Simulation summary

Crystal; Space group; System; Theory; Remark; Result
SnMoSSe₃; #6; -; rVV10; doubtful: the average over energy may be far from the value at the Fermi level itself, and can even change the other way; electronic density of states near the Fermi level (within about 0.2 eV) 0.340 states/eV per atom
AgErS2; R-3m; -; PBEsol+SOC; -; "electronic density of states near the Fermi level (within about 0.2 eV) 1.528 states/eV per atom; largest local spin magnetic moment μ_spin 2.495 μB; maximum absolute site-resolved orbital moment m_orb 3.148 μB"
Ni₂CoAl₃; #123; -; r²SCAN; -; electronic density of states near the Fermi level (within about 0.2 eV) 0.452 states/eV per atom
Pd₂Ge; #129; -; r²SCAN; -; electronic density of states near the Fermi level (within about 0.2 eV) 0.172 states/eV per atom
W₃Si₂; #127; (001)-plane biaxial strain: +2%; HISS+SOC; -; "electronic density of states near the Fermi level (within about 0.2 eV) 0.364 states/eV per atom; E_strained − E_unstrained 12.36 meV per atom; mean biaxial stress (tension positive) 7.061 GPa"
LaRu₂SiP; #107; keeping the SrRu₂SiP lattice; GGA-PBEsol; -; electronic density of states near the Fermi level (within about 0.2 eV) 0.462 states/eV per atom
CdAg₃; #194; -; GGA-PBEsol; -; electronic density of states near the Fermi level (within about 0.2 eV) 0.245 states/eV per atom
Cu₃AgIn₅; #119; shear strain of +4.5% between the [001] and [100] directions; BEEF-vdW; -; electronic density of states near the Fermi level (within about 0.2 eV) 0.327 states/eV per atom
Au3Ni4; C2/m; on the lattice of Rh3Ni4; GGA-PBEsol; -; "electronic density of states near the Fermi level (within about 0.2 eV) 1.424 states/eV per atom; spin polarization near the Fermi level -58.81 %; largest local spin magnetic moment μ_spin 0.334 μB"
CoCu₅; #123; -; GGA-PBEsol; -; "electronic density of states near the Fermi level (within about 0.2 eV) 0.612 states/eV per atom; spin polarization near the Fermi level -50.00 %; largest local spin magnetic moment μ_spin 1.614 μB; orbital magnetic moment μ_L of the most magnetic species 0.093 μB"
Cu3PO4; P-43m; -; GGA-PBEsol; -; electronic density of states near the Fermi level (within about 0.2 eV) 0.255 states/eV per atom
Fe₇Pd; #139; keeping the Fe₇Ni lattice; r²SCAN; -; "electronic density of states near the Fermi level (within about 0.2 eV) 0.396 states/eV per atom; spin polarization near the Fermi level -40.55 %; largest local spin magnetic moment μ_spin 2.934 μB; orbital magnetic moment μ_L of the most magnetic species 0.042 μB"
NiAg3; P63/mmc; -; WC; -; electronic density of states near the Fermi level (within about 0.2 eV) 0.537 states/eV per atom
YbPdAs; #189; at 4 gigapascals; LDA (VWN); -; electronic density of states near the Fermi level (within about 0.2 eV) 2.139 states/eV per atom
PdCr2Te4; C2/m; on the lattice of PdTi2Te4; r²SCAN; -; "electronic density of states near the Fermi level (within about 0.2 eV) 0.466 states/eV per atom; spin polarization near the Fermi level 6.85 %; largest local spin magnetic moment μ_spin 3.316 μB"
La6LuGaO; F-43m; -; HSE; -; electronic density of states near the Fermi level (within about 0.2 eV) 0.682 states/eV per atom
Mo2Ir3Co3; P-6m2; -; r²SCAN; -; "electronic density of states near the Fermi level (within about 0.2 eV) 0.466 states/eV per atom; spin polarization near the Fermi level 2.16 %; largest local spin magnetic moment μ_spin 1.484 μB"
AgZnBi; #12; (010)-plane biaxial strain: +2.4%; r2SCAN+SOC; -; electronic density of states near the Fermi level (within about 0.2 eV) 0.270 states/eV per atom
ordered SnAs₀.₇₅P₀.₂₅; #221; -; HSE; doubtful; electronic density of states near the Fermi level (within about 0.2 eV) 0.234 states/eV per atom
ZrSn3Se8; -; sheet; GGA-PBEsol; -; electronic density of states near the Fermi level (within about 0.2 eV) 0.116 states/eV per atom
Pu2Rh2In; P4/mbm; -; PBEsol+D3(BJ); -; "electronic density of states near the Fermi level (within about 0.2 eV) 2.564 states/eV per atom; spin polarization near the Fermi level 80.21 %; largest local spin magnetic moment μ_spin 4.467 μB"
Ca₃MgSi₆; #6; -; rSCAN; -; electronic density of states near the Fermi level (within about 0.2 eV) 0.131 states/eV per atom
Ta₃Ru₃AgAl; #25; keeping the Mo₃Ru₃AgAl lattice; r2SCAN+SOC; -; electronic density of states near the Fermi level (within about 0.2 eV) 0.658 states/eV per atom
FeCu; #123; -; GGA-PBEsol; -; "electronic density of states near the Fermi level (within about 0.2 eV) 1.012 states/eV per atom; Fermi-surface average of v_F 3.460 10⁵ m/s; spin polarization near the Fermi level -58.01 %; G_Hill 62.05 GPa; E_Hill 166.0 GPa; C11 285.5 GPa"